crystal; system; method; remark; result
H/Si(110) (initially one H atop each surface Si) with 2.4 × 10¹⁴ cm⁻² of the H replaced by F; recoil ejection of F from the surface, 1.25 nm² slab at 0 K, outermost F launched along the outward normal, 1 bond to substrate Si; r²SCAN molecular dynamics; not checked against measurements; "outward kinetic energy left to the F once it has escaped (estimated after a recoil of 7.028 eV) 0.14 eV; outward kinetic energy left to the F once it has escaped (estimated after a recoil of 8.417 eV) 1.88 eV"
F-exchanged hydroxylated monoclinic HfO₂(-111) slab with 2.3 terminal and 2.3 bridging OH nm⁻² and 3.1 F nm⁻² in place of OH; recoil ejection of F from the surface, fluorine at a depth of 0.81 Å from the slab's highest atom, attached through 2 F–Hf bonds, recoiling perpendicularly outward, 0 K, 1.31 nm² cell; r²SCAN molecular dynamics; not checked against measurements; "outward kinetic energy left to the F once it has escaped (estimated after a recoil of 8.395 eV) 0.58 eV; outward kinetic energy left to the F once it has escaped (estimated after a recoil of 10.14 eV) 2.31 eV"
F/Mo(110) at a coverage of 3.6 atoms/nm²; recoil ejection of F from the surface, outermost F atom with 3 F-Mo bonds to the surface, recoil along the outward surface normal, 0.84 nm² cell, 0 K; r²SCAN molecular dynamics; "not checked against measurements; the fragment may still share charge with the slab where its flight was stopped"; outward kinetic energy left to the F once it has escaped (estimated after a recoil of 5.69 eV) 0.15 eV